First-principles data

When Co(EtCp)2 adsorbed on Co(0001) is calculated with detailed balance with unit sticking on optB88-vdW//rev-vdW-DF2 (remark: the same calculation in rev-vdW-DF2 missed its lab check on binding energies), the log10 of the desorption rate constant in s⁻¹ (200 °C) is 0.3, the log10 of the desorption rate constant in s⁻¹ (300 °C) is 3.6 and the log10 of the desorption rate constant in s⁻¹ (400 °C) is 5.9.
We ran detailed balance with unit sticking on rev-vdW-DF2 on AlHCl₂/Al₃Ti(110) (Al-terminated) (remark: this method missed its lab check on binding energies) and found that its log10 of the desorption rate constant in s⁻¹ (200 °C) is -3.0, its log10 of the desorption rate constant in s⁻¹ (300 °C) is 0.4 and its log10 of the desorption rate constant in s⁻¹ (400 °C) is 2.8.
When SiH₃N(C(CH₃)(NCH(CH₃)₂))(CH(CH₃)₂)(ads) on Si-term. NiSi₂(111) is calculated with detailed balance with unit sticking on rev-vdW-DF2 (remark: this method missed its lab check on binding energies), the log10 of the desorption rate constant in s⁻¹ (200 °C) is 11.9, the log10 of the desorption rate constant in s⁻¹ (300 °C) is 13.0 and the log10 of the desorption rate constant in s⁻¹ (400 °C) is 13.7.
We ran detailed balance with unit sticking on optB88-vdW//rev-vdW-DF2 on the cyclo[CH₂CH₂CH₂CH₂CH₂CH₂] surface species on molybdenum (321) (remark: the same calculation in rev-vdW-DF2 missed its lab check on binding energies) and found that its log10 of the desorption rate constant in s⁻¹ (200 °C) is 7.8, its log10 of the desorption rate constant in s⁻¹ (300 °C) is 9.1 and its log10 of the desorption rate constant in s⁻¹ (400 °C) is 10.0.
We ran detailed balance with unit sticking on RPBE//rev-vdW-DF2 on AlF/Al₃Ta(110) (Al-terminated) (remark: the same calculation in rev-vdW-DF2 missed its lab check on binding energies) and found that its log10 of the desorption rate constant in s⁻¹ (200 °C) is 3.4, its log10 of the desorption rate constant in s⁻¹ (300 °C) is 5.4 and its log10 of the desorption rate constant in s⁻¹ (400 °C) is 6.8.
We ran detailed balance with unit sticking on RPBE//rev-vdW-DF2 on NiI₂(ads) on NiSi(111) with Ni/Si termination (remark: the same calculation in rev-vdW-DF2 missed its lab check on binding energies; some starts fell apart, so it may be short-lived) and found that its log10 of the desorption rate constant in s⁻¹ (200 °C) is -13.2, its log10 of the desorption rate constant in s⁻¹ (300 °C) is -7.9 and its log10 of the desorption rate constant in s⁻¹ (400 °C) is -4.2.
When Ti(N(CH3)2)4 adsorbed on Al-terminated γ-TiAl(110) is calculated with detailed balance with unit sticking on r2SCAN+rVV10//rev-vdW-DF2 (remark: the same calculation in rev-vdW-DF2 missed its lab check on binding energies; the slab's lower magnetic state isn't used), the log10 of the desorption rate constant in s⁻¹ (200 °C) is 4.9, the log10 of the desorption rate constant in s⁻¹ (300 °C) is 7.9 and the log10 of the desorption rate constant in s⁻¹ (400 °C) is 10.0.
We ran detailed balance with unit sticking on RPBE//rev-vdW-DF2 on SiCl₂* on Si-terminated C54-TiSi₂(111) (remark: the same calculation in rev-vdW-DF2 missed its lab check on binding energies) and found that its log10 of the desorption rate constant in s⁻¹ (200 °C) is 4.2, its log10 of the desorption rate constant in s⁻¹ (300 °C) is 6.3 and its log10 of the desorption rate constant in s⁻¹ (400 °C) is 7.8.
When Ru(MeCp)2 adsorbed on Ru(0001) is calculated with detailed balance with unit sticking on optB88-vdW//rev-vdW-DF2 (remark: the same calculation in rev-vdW-DF2 missed its lab check on binding energies), the log10 of the desorption rate constant in s⁻¹ (200 °C) is 3.9, the log10 of the desorption rate constant in s⁻¹ (300 °C) is 6.2 and the log10 of the desorption rate constant in s⁻¹ (400 °C) is 7.8.
When MoI₃/Mo₃Si(110) (Si-terminated) is calculated with detailed balance with unit sticking on optB88-vdW//rev-vdW-DF2 (remark: the same calculation in rev-vdW-DF2 missed its lab check on binding energies), the log10 of the desorption rate constant in s⁻¹ (200 °C) is -35.1, the log10 of the desorption rate constant in s⁻¹ (300 °C) is -25.8 and the log10 of the desorption rate constant in s⁻¹ (400 °C) is -19.3.
When the cyclo[CH(CH₃)CH₂CH₂CH₂CH₂] surface species on iridium (111) is calculated with detailed balance with unit sticking on r2SCAN+rVV10//rev-vdW-DF2 (remark: the same calculation in rev-vdW-DF2 missed its lab check on binding energies), the log10 of the desorption rate constant in s⁻¹ (200 °C) is 6.0, the log10 of the desorption rate constant in s⁻¹ (300 °C) is 7.9 and the log10 of the desorption rate constant in s⁻¹ (400 °C) is 9.2.
We ran detailed balance with unit sticking on r2SCAN+rVV10//rev-vdW-DF2 on CH₃NH₂(ads) on CoAl(110) with Al/Co termination (remark: the same calculation in rev-vdW-DF2 missed its lab check on binding energies; the slab's lower magnetic state isn't used) and found that its log10 of the desorption rate constant in s⁻¹ (200 °C) is 4.0, its log10 of the desorption rate constant in s⁻¹ (300 °C) is 6.2 and its log10 of the desorption rate constant in s⁻¹ (400 °C) is 7.7.